First-principles data

We ran r²SCAN on r²SCAN+rVV10 geometries on a C atom (in C2H3O2; bonded to 2 O and C) of the adsorbed product of the step OH* + AcOH → OAc* + H2O on hydroxylated wurtzite ZnO(0001) with a bridging OH density of 5.6 × 10¹⁴ cm⁻² (adsorption density 0.92 nm⁻²) (remark: the slab has an unscreened polarization field; the product may have lower forms; less sure, as electrons probably drifted into a level that the hole pulls down) and found that its Bader charge of C (with the core hole, counting its charge) is 0.48 e and its adsorbate's gain of Bader electrons with the core hole (which overstates the charge transfer) is 0.28.
We ran r²SCAN on Pt$_\text{Si}$ in 4H-silicon carbide (4H phase, q = +2, Si lattice site with 4 Si–C distances of 1.89–1.90 Å) and found that its Bader charge of C (mean over 4 atoms 2.0 Å from the defect's centre) is -1.94 e, its Bader charge of Si (mean over 9 atoms 3.1 Å from the defect's centre) is 2.72 e and its Bader charge of Si (mean over 2 atoms 3.2 Å from the defect's centre) is 2.74 e.
When a C atom (bonded to 2 H, C and Al; one of 2 alike) of intact adsorbed AlEt3 on clean β-Si$_3$N$_4$(0001) slab (adsorption density 0.67 nm⁻²) is calculated with r²SCAN on r²SCAN+rVV10 geometries (remark: the surface is metastable, as it has a lower form; at best metastable, as a reacted form is lower), the Bader charge of C (ground state) is -0.64 e, the Bader charge of C (with the core hole, counting its charge) is -1.33 e, the adsorbate's gain of Bader electrons with the core hole (which overstates the charge transfer) is 0.17 and the range of the initial-state C 1s shifts over the like atoms (highest less lowest) is 0.34 eV.
When a C atom (in C7H11HfN; bonded to H, 2 C and Hf; one of 5 alike) of the adsorbed product of the step O-H* + O-Hf(C5H5)(NMe2)2* → (O)2Hf(C5H5)(NMe2)* + HNMe2 (earlier: HfCp(NMe2)3 binds at O-H and loses NMe2 as HNMe2) on La$_2$O$_3$(0001) (hexagonal, hydroxylated, 10.0 OH/nm²) (adsorption density 0.83 nm⁻²) is calculated with r²SCAN on r²SCAN+rVV10 geometries (remark: one of several forms of this termination; the surface is metastable, as it has a lower form; the product may have lower forms), the Bader charge of C (ground state) is -0.16 e and the range of the initial-state C 1s shifts over the like atoms (highest less lowest) is 0.12 eV.
We ran r²SCAN on r²SCAN+rVV10 geometries on a C atom (in C5MoO5; bonded to O and Mo, and to 2 Co of the surface) of the adsorbed product of the step Mo(CO)6 → Mo(CO)5* + CO* on bare Co(0001) (coverage 1.19 per nm²) (remark: the product may have lower forms) and found that its Bader charge of C (ground state) is 0.52 e, its Bader charge of C (with the core hole, counting its charge) is -0.18 e and its adsorbate's gain of Bader electrons with the core hole (which overstates the charge transfer) is 1.07.
We ran r²SCAN on r²SCAN+rVV10 geometries on a C atom (bonded to H and 2 O) of intact adsorbed HCOOH on bare Cu(100) (coverage 0.99 per nm²) and found that its Bader charge of C (ground state) is 1.62 e, its Bader charge of C (with the core hole, counting its charge) is 0.38 e and its adsorbate's gain of Bader electrons with the core hole (which overstates the charge transfer) is 0.98.
When a C atom (in C4H10Al; bonded to 2 H, C and Al; one of 2 alike) of the adsorbed product of the step AlEt3 → AlEt2* + Et* on clean TiN(100) (adsorption density 0.86 nm⁻²) is calculated with r²SCAN on r²SCAN+rVV10 geometries (remark: the product may have lower forms), the Bader charge of C (ground state) is -0.66 e, the Bader charge of C (with the core hole, counting its charge) is -1.31 e and the adsorbate's gain of Bader electrons with the core hole (which overstates the charge transfer) is 0.65.
When a C atom (in C10H10LaO3; bonded to H and 2 C; C-C 1.38 to 1.49 Å) of the adsorbed product of the step O-La(C5H5)2* + O3 → O-La(C5H5)(C5H5O3)* (earlier: LaCp3 binds at O-H and loses Cp as CpH) on hydroxylated α-cristobalite SiO$_2$(101) (single silanols, 4.9 OH/nm²) (adsorption density 0.61 nm⁻²) is calculated with r²SCAN on r²SCAN+rVV10 geometries (remark: the product may have lower forms), the Bader charge of C (ground state) is -0.23 e.
We ran r²SCAN on an additional C atom in a-Ta$_4$N (in one cell, at the highest saddle of the easiest endless path, with nearby atoms Ta 2.00, Ta 2.04, Ta 2.08, Ta 2.11 Å away) (remark: a learned potential made the glass) and found that its Bader charge of C is -1.64 e, its rough partial volume of C is 8.3 Å³ and its largest displacement of a host atom (one of Ta) is 0.34 Å.
When a C atom (in C4H12N2Zr; bonded to 3 H and N; one of 4 alike) of the adsorbed product of the step O-H* + O-Zr(NMe2)3* → (O)2Zr(NMe2)2* + HNMe2 (earlier: Zr(NMe2)4 binds at O-H and loses NMe2 as HNMe2) on amorphous InGaZnO$_4$ surface with OH at an areal density of 6.9 nm⁻² (adsorption density 0.86 nm⁻²) is calculated with r²SCAN on r²SCAN+rVV10 geometries (remark: one small patch, and a learned potential made the glass; the surface is metastable, as it has a lower form; the product may have lower forms), the Bader charge of C (ground state) is 0.36 e, the Bader charge of C (with the core hole, counting its charge) is -0.76 e, the adsorbate's gain of Bader electrons with the core hole (which overstates the charge transfer) is 0.17 and the range of the initial-state C 1s shifts over the like atoms (highest less lowest) is 0.25 eV.
We ran r²SCAN on r²SCAN+rVV10 geometries on a C atom (bonded to H and 2 C, and to Ta of the surface; C-C 1.36 to 1.47 Å, C-surface Ta 2.85 Å; one of 2 alike) of intact adsorbed MgCp2 on structurally distorted (100)-oriented cubic TaN with a bare surface (adsorption density 0.65 nm⁻²) (remark: the thin slab distorts; the surface is metastable, as it has a lower form; partly dissociated, with a bond stretched by over 18%) and found that its Bader charge of C (ground state) is -0.16 e, its Bader charge of C (with the core hole, counting its charge) is -1.29 e and its adsorbate's gain of Bader electrons with the core hole (which overstates the charge transfer) is 0.76.
We ran r²SCAN on r²SCAN+rVV10 geometries on a C atom (bonded to H, 2 C and Co; C-C 1.46 Å, C-Co 2.11 Å) of intact adsorbed CoCp2 on bare Ru(0001) surface (adsorption density 0.99 nm⁻²) (remark: may be in another magnetic state) and found that its Bader charge of C (ground state) is -0.21 e, its Bader charge of C (with the core hole, counting its charge) is -1.21 e and its adsorbate's gain of Bader electrons with the core hole (which overstates the charge transfer) is 0.95.
When C bound to the Ti vacancy in Ti$_5$Si$_3$ (pentatitanium trisilicide) [P6$_3$/mcm, no. 193] (most stable of the nonequivalent Ti vacancy sites, C neighboring 5 Ti) is calculated with r²SCAN, the Bader charge of C is -1.76 e and the Bader volume of C is 14.6 Å³.
When a C atom (in C2H6Al; bonded to 3 H and Al; one of 2 alike) of the adsorbed product of the step S-H* + AlMe3 → S-AlMe2* + CH4 on zb-ZnS(110) with one H$_2$S per outermost Zn, 1/3 dissociated into SH + H (adsorption density 0.82 nm⁻²) is calculated with r²SCAN on r²SCAN+rVV10 geometries (remark: the surface is metastable, as it has a lower form; the product may have lower forms), the Bader charge of C (ground state) is -0.72 e, the Bader charge of C (with the core hole, counting its charge) is -1.35 e, the adsorbate's gain of Bader electrons with the core hole (which overstates the charge transfer) is 0.13 and the range of the initial-state C 1s shifts over the like atoms (highest less lowest) is 0.09 eV.
When a C atom (bonded to 3 H and C; one of 3 alike) of intact adsorbed AlEt3 on pristine anatase TiO$_2$(101) (adsorption density 0.86 nm⁻²) is calculated with r²SCAN on r²SCAN+rVV10 geometries (remark: at best metastable, as a reacted form is lower), the Bader charge of C (ground state) is -0.01 e, the Bader charge of C (with the core hole, counting its charge) is -1.07 e, the adsorbate's gain of Bader electrons with the core hole (which overstates the charge transfer) is 0.11 and the range of the initial-state C 1s shifts over the like atoms (highest less lowest) is 0.09 eV.
We ran r²SCAN on r²SCAN+rVV10 geometries on a C atom (in a molecule with no bond to the surface; bonded to 3 H and C; one of 2 alike) of intact adsorbed SiMe3(NEt2) on hydroxylated α-Al$_2$O$_3$(0001) (15.3 bridging OH/nm²) (adsorption density 0.73 nm⁻²) and found that its Bader charge of C (ground state) is 0.08 e, its Bader charge of C (with the core hole, counting its charge) is -1.08 e and its adsorbate's gain of Bader electrons with the core hole (which overstates the charge transfer) is 0.05.
We ran r²SCAN on r²SCAN+rVV10 geometries on a C atom (bonded to 2 H, C and Zn) of intact adsorbed ZnEt2 on clean monoclinic HfO$_2$(001) surface (adsorption density 0.95 nm⁻²) (remark: the surface is metastable, as it has a lower form) and found that its Bader charge of C (ground state) is -0.36 e, its Bader charge of C (with the core hole, counting its charge) is -1.18 e and its adsorbate's gain of Bader electrons with the core hole (which overstates the charge transfer) is 0.20.
When a C atom (bonded to H, N and 2 C; one of 2 alike) of intact adsorbed SiH3(NiPr2) on bare W(110) surface (adsorption density 0.88 nm⁻²) is calculated with r²SCAN on r²SCAN+rVV10 geometries (remark: partly dissociated, with a bond stretched by over 18%; at best metastable, as a reacted form is lower; the hole is probably overscreened in this small cell; a charge-transfer final state, so the main line may lie higher), the Bader charge of C (with the core hole, counting its charge) is -0.72 e and the adsorbate's gain of Bader electrons with the core hole (which overstates the charge transfer) is 0.43.
We ran r²SCAN on r²SCAN+rVV10 geometries on a C atom (bonded to 2 H and 2 C) of intact adsorbed CpH on (111) surface of iridium with 25% of its fcc hollows occupied by oxygen in a 2×2 superstructure (adsorption density 0.98 nm⁻²) (remark: a bond of the surface opens) and found that its Bader charge of C (ground state) is 0.01 e, its Bader charge of C (with the core hole, counting its charge) is -1.07 e and its adsorbate's gain of Bader electrons with the core hole (which overstates the charge transfer) is 0.61.
When a C atom (in C5HF6O2; bonded to 3 F and C; one of 2 alike) of reacted hexafluoroacetylacetone (enol) (split into C5HF6O2 (on Y) and H (on O)) on (111)-oriented bixbyite Y$_2$O$_3$ with a bare surface (adsorption density 0.52 nm⁻²) is calculated with r²SCAN on r²SCAN+rVV10 geometries (remark: other products may be lower), the Bader charge of C (ground state) is 1.81 e.
We ran r²SCAN on r²SCAN+rVV10 geometries on a C atom (in C2H5Al; bonded to 2 H and Al, and to 2 Ta of the surface) of reacted AlMe2Cl (split into C2H5Al (on Ta), H (on Ta) and Cl (on Ta)) on bare Ta(110) surface (adsorption density 0.81 nm⁻²) (remark: other products may be lower) and found that its Bader charge of C (ground state) is -1.20 e, its Bader charge of C (with the core hole, counting its charge) is -1.58 e and its adsorbate's gain of Bader electrons with the core hole (which overstates the charge transfer) is 0.81.
When a C atom (bonded to H, O and 2 C) of intact adsorbed iPrOH on bare Pt(111) (coverage 0.94 per nm²) is calculated with r²SCAN on r²SCAN+rVV10 geometries, the Bader charge of C (ground state) is 0.43 e, the Bader charge of C (with the core hole, counting its charge) is -0.63 e and the adsorbate's gain of Bader electrons with the core hole (which overstates the charge transfer) is 0.36.
When a C atom (in C2H5Zn; bonded to 3 H and C) of reacted ZnEt2 (split into C2H5Zn (on Ga and O) and C2H5 (on Ga)) on bare β-Ga2O3(010) (coverage 0.73 per nm²) is calculated with r²SCAN on r²SCAN+rVV10 geometries (remark: the surface is metastable, as it has a lower form; other products may be lower), the Bader charge of C (ground state) is -0.04 e, the Bader charge of C (with the core hole, counting its charge) is -1.10 e and the adsorbate's gain of Bader electrons with the core hole (which overstates the charge transfer) is 0.20.
When a C atom (bonded to 2 H, N and C) of intact adsorbed HNEtMe on bare CoSi2(111), ending in a Si-Co-Si trilayer (coverage 0.91 per nm²) is calculated with r²SCAN on r²SCAN+rVV10 geometries, the Bader charge of C (ground state) is 0.30 e, the Bader charge of C (with the core hole, counting its charge) is -0.80 e and the adsorbate's gain of Bader electrons with the core hole (which overstates the charge transfer) is 0.30.
When a C atom (bonded to O and Mo, and to Ti of the surface) of intact adsorbed Mo(CO)6 on clean (001) face of TiSi$_2$ in the C54 structure (adsorption density 0.64 nm⁻²) is calculated with r²SCAN on r²SCAN+rVV10 geometries (remark: the thin slab distorts; the surface is metastable, as it has a lower form; at best metastable, as a reacted form is lower), the Bader charge of C (ground state) is 0.51 e, the Bader charge of C (with the core hole, counting its charge) is -0.14 e and the adsorbate's gain of Bader electrons with the core hole (which overstates the charge transfer) is 0.93.
We ran r²SCAN on r²SCAN+rVV10 geometries on a C atom (in C8H21N2Si; bonded to 3 H and C; one of 6 alike) of reacted SiH2(NHtBu)2 (split into C8H21N2Si (on O) and H (on Mo)) on Mo(110) surface with a 1/2 ML (2×1) oxygen overlayer in threefold sites (adsorption density 0.55 nm⁻²) (remark: other products may be lower) and found that its Bader charge of C (ground state) is 0.00 e, its Bader charge of C (with the core hole, counting its charge) is -1.13 e, its adsorbate's gain of Bader electrons with the core hole (which overstates the charge transfer) is 0.23 and its range of the initial-state C 1s shifts over the like atoms (highest less lowest) is 0.33 eV.
When a C atom (bonded to 3 H and N; one of 4 alike) of intact adsorbed SiMe2(NMe2)2 on bare Si$_{0.5}$Ge$_{0.5}$(100) slab with surface dimers buckled in a p(2 × 2) pattern (adsorption density 0.82 nm⁻²) is calculated with r²SCAN on r²SCAN+rVV10 geometries (remark: one random arrangement of the alloy; at best metastable, as a reacted form is lower), the Bader charge of C (ground state) is 0.39 e, the Bader charge of C (with the core hole, counting its charge) is -0.74 e, the adsorbate's gain of Bader electrons with the core hole (which overstates the charge transfer) is 0.14 and the range of the initial-state C 1s shifts over the like atoms (highest less lowest) is 0.14 eV.